Within DFT (LDA), tetragonal (P42/nmc) Hf$_{0.5}$Zr$_{0.5}$O$_{2}$ doped with 6.25 at.% Si (cation basis) (clamped to the polar phase's (111) plane at -1% biaxial strain, in its own lowest orientation, one quasi-random Hf15Zr15Si2O64 cell) (remark: not checked against measurements; the tetragonal cell is distorted, and is tetragonal only on average) is found to have a smallest pseudocubic lattice constant of 5.013 Å, a median of the three pseudocubic lattice parameters of 5.031 Å and a largest of the three pseudocubic cell lengths of 5.144 Å.
Within one-shot HSE06 on r2SCAN+rVV10 orbitals and geometries, an unsupported (101) nanosheet comprising 8 cationic layers of orthorhombic Pca21-ZrO$_{2}$ (polar axis c, with 3 NH3 taken up on each face per 37 Å² cell) (remark: not checked against measurements) is found to have a parent-crystal ΔE vs. bulk monoclinic (P21/c) of 62.4 meV per cation.
A surface Al atom (bonded to 2 F and O, and to F of the adsorbate; 0.2 Å below the adsorbate-free surface's top heavy atom) beside intact adsorbed BF3 on F/a-Al$_{2}$O$_{3}$ at 7.2 F atoms nm⁻² (coverage 0.90 per nm²) was studied in PBEsol ΔSCF on r2SCAN+rVV10 geometries (remark: its lab check passed, but had no case like this; one small patch, and a learned potential made the glass; the surface is metastable, as it has a lower form; a bond of the surface opens), where its ΔBE(Al 2p3/2) vs. the substrate peak equals 0.15 eV.
the gas-phase ion-pair formation e⁻ + GeCl3(NEt2) → GeCl3⁻ + NEt2⁺ (rearranged) + e⁻ was studied in ωB97M-V//ωB97X-D3(BJ) (remark: not checked against measurements), where its thermochemical reaction threshold ΔE(0 K) equals 4.24 eV.
the 4H polytype of SiC (P6₃mc) in which arsenic occupies 1.56% of the silicon sites (7.6×10²⁰ dopants per cm³) (periodic array of neutral dopants, site beside 4 C (quasi-cubic), at the undoped r2SCAN lattice, site symmetry 3m, no spin-orbit coupling) was studied in DFT (r2SCAN) (remark: the same calculation in HSE06 missed its lab check; another form is close in energy, and other methods may prefer it), where its calculated shift in band-gap energy when the undoped host is given as many electrons, balanced by a uniform positive background charge equals -0.006 eV, its electron optical effective mass (undoped host, same electron concentration, jellium background) equals 0.420 mₑ and its unscreened plasma energy ħω_p of the undoped host at the same electron density in jellium equals 1.58 eV.
Within HSE06 (relaxed in HSE06) + transition-state theory with r2SCAN prefactors, H_i defect in amorphous Ga-Zn oxide, cation ratio Ga:Zn = 1:2 (156-atom sample no. 6) (remark: a learned potential made the glass; the activation energy is too high, to judge by measurements; a lower path may be missing) is found to have a log10 D (cm²/s) at 100 °C, E$_{F}$ at the CBM, with trapping in charge state -1 of -17.2, a log10 D (cm²/s) at 200 °C, E$_{F}$ at the CBM, with trapping in charge state -1 of -13.6, a log10 D (cm²/s) at 300 °C, E$_{F}$ at the CBM, with trapping in charge state -1 of -11.3 and a log10 D (cm²/s) at 400 °C, E$_{F}$ at the CBM, with trapping in charge state -1 of -9.7.
Within r2SCAN on r2SCAN+rVV10 geometries, a surface Hf atom (bonded to 6 O, and to N of the adsorbate; 1.1 Å below the adsorbate-free surface's top heavy atom) beside intact adsorbed SiMe2(NMe2)2 on bare monoclinic HfO2(-111) (coverage 0.76 per nm²) (remark: at best metastable, as a reacted form is lower) is found to have a ground-state Bader charge of Hf of 2.64 e and a final-state Bader charge of Hf, including the core-hole charge of 2.75 e.
Within ωB97M-V//ωB97X-D3(BJ), the reaction HfCl(OH)(g) + e⁻ → Hf(OH)⁻(g) + Cl(g) (remark: not checked against measurements; the spin-orbit correction may lower a closed shell slightly too much; an electronic state is unsure) is found to have a thermochemical reaction threshold ΔE(0 K) of 5.36 eV.